Computed values

| Crystal | System | Theory | Remark | Polarization induced by 1 MV/cm (normal to the film, in the softer sense) [μC/cm²] | Energy density stored at 1 MV/cm (normal to the film, in the softer sense) [J/cm³] |
|---|---|---|---|---|---|
| rutile TiO2 with 2 Al for Ti and 1 O vacancy in 8 formula units | lowest arrangement found, (001) film at -2% biaxial strain, space group Cm, the ideal rutile cell's axes a ≤ b, single domain at 0 K and fixed strain | GGA-PBEsol | the same calculation in r2SCAN+rVV10 missed its lab check; r2SCAN+rVV10 missed a lab check of how strain shifts anatase's soft mode; undoped rutile TiO2 comes out much too soft | 6.55 | 3.30 |
| perovskite-type SrTiO$_3$ in which barium replaces 4 of the strontium atoms in 8 formula units | one quasi-random cell, (001) film clamped to the lattice of LaNiO3, space group P42mc, pseudocubic axes a ≤ b, single domain at 0 K and fixed strain | r2SCAN+rVV10 with PBEsol's Born charges and ε∞ | this method missed its lab check; functionals give different forms of the perovskite cell; for one orientation of the dopants; the cell is polar, so this may be a frozen ferroelectric's response; r2SCAN+rVV10 missed a lab check of how strain shifts anatase's soft mode; omits the quantum motion that keeps real SrTiO3 non-polar | 1.65 | 0.83 |
| anatase TiO2 with 1 Si for Ti in 8 formula units | (101) film at 0% biaxial strain, space group P-42m, the ideal anatase cell's axes, single domain at 0 K and fixed strain | r2SCAN+rVV10 with PBEsol's Born charges and ε∞ | this method missed its lab check; r2SCAN+rVV10 missed a lab check of how strain shifts anatase's soft mode | 3.49 | 1.75 |
| perovskite compound CaTiO$_3$ | (111) film at +2% biaxial strain, space group Pc, pseudocubic axes a ≤ b ≤ c, single domain at 0 K and fixed strain | LDA | the same calculation in r2SCAN+rVV10 missed its lab check; the cell is polar, so this may be a frozen ferroelectric's response; r2SCAN+rVV10 missed a lab check of how strain shifts anatase's soft mode; r2SCAN+rVV10 overestimates undoped CaTiO3's permittivity | 20.27 | 7.37 |